First-principles data

PBE predicts that the (100) surface plane of tetragonal SnSi2Ge3 (space group No. 119) (4.1 Å slab, dangling bonds saturated with H) has an ionization potential of 4.72 eV.
HSE06+D3(BJ)-ATM gives a neutral Sb vacancy (V(Sb)) in cubic BSb (32-atom supercell) a theoretical widest gap near the Fermi level of 0.253 eV, a theoretical gap between filled and empty levels of 0.000 eV, a net spin moment of the cell of 1 μB and a largest spin moment on one atom of 0.116 μB.
PBEsol predicts that substitutional Hg on the Al site (Hg(Al)) in hexagonal Ni4AlAs3 (space group No. 187) (substitution level 1/4) has a density of states within about 0.4 eV of the Fermi level of 0.540 states/eV per atom.
PBEsol predicts that the (010) surface plane of orthorhombic Zr3WRu2Si3 (space group No. 38) (thickness t = 11.8 Å) has a mean distance to the nearest neighbour of 2.554 Å, a distance between the film's outermost nuclei of 10.40 Å and a shortest distance between two atoms of 2.390 Å.
r2SCAN predicts that a neutral Sn antisite on the Hf site (Sn(Hf)) in orthorhombic HfSnO4 (space group No. 65) (-0.75% biaxial strain in the (001) plane ({001} in the parent tetragonal cell), 24-atom supercell, referenced to the pure elements) (remark: doubtful: it includes the strain energy of another functional's geometry) has a defect formation energy of 5.92 eV.
HSE06 gives rhombohedral ScAlO3 (space group No. 161) a theoretical band gap of 6.69 eV.
LDA predicts that cubic Sn3SiGe4 (space group No. 215) has a transverse speed of sound in a polycrystal of 2.739 km/s and an elastic Debye temperature of 307.1 K.
PBE predicts that the (11-20) surface plane of rhombohedral Ga4P2AsSb (space group No. 160) (thickness t = 4.1 Å) has a theoretical band gap of 1.57 eV.
PBEsol gives substitutional Ni on the Co site (Ni(Co)) in trigonal CoFe (space group No. 164) (+1.5% equibiaxial strain parallel to (0001), Ni doping level 5.56%) (remark: not the ground state; doubtful: the cells may be in different spin or electronic states, so their differences needn't come from the stated change) a density of states within about 0.4 eV of the Fermi level of 1.395 states/eV per atom, a spin polarisation near the Fermi level of 0.77 %, a net spin moment of the cell of 21.59 μB and a largest spin moment on one atom of 1.344 μB.
HSE06 gives substitutional P on the O site (P(O)) (site 1 of 2) in tetragonal HfZrGe2O8 (space group No. 82) (substitution level 1/16) a theoretical widest gap near the Fermi level of 1.236 eV, a theoretical gap between filled and empty levels of 1.033 eV, a net spin moment of the cell of 1 μB and a largest spin moment on one atom of 0.124 μB.
PBEsol predicts that rhombohedral CoNiSi4 (space group No. 166) has a density of states within about 0.2 eV of the Fermi level of 0.176 states/eV per atom.
PBEsol gives the (10-10) surface plane of beta-Pd2As (thickness t = 11.6 Å) a density of states within about 0.2 eV of the Fermi level of 0.470 states/eV per atom.
PBE gives a neutral Zn vacancy (site 5 of 5) in ZnS (space group Cm) (30-atom cell) a theoretical widest gap near the Fermi level of 1.945 eV and a theoretical gap between filled and empty levels of 0.000 eV. In the lab, undoped ZnS (phase not stated) shows a band gap of 3.68 eV (300 K, direct).
rev-vdW-DF2 predicts that a neutral Al vacancy (V(Al)) in wurtzite AlP (36-atom supercell) (remark: doubtful: the moment doesn't fit the electron count, so bands are partly filled on this k-mesh) has a net spin moment of the cell of 1.498 μB and a largest spin moment on one atom of 0.233 μB.
PBE+D3(BJ) predicts that the (110) surface plane of tetragonal AgGaS2 (thickness t = 10.2 Å) (remark: doubtful: it includes the strain energy of another functional's geometry) has a surface energy of 0.57 J/m².
PBE predicts that the (100) surface plane of orthorhombic PdNiGeSi (space group No. 31) (thickness t = 5.1 Å) has a work function of 4.45 eV.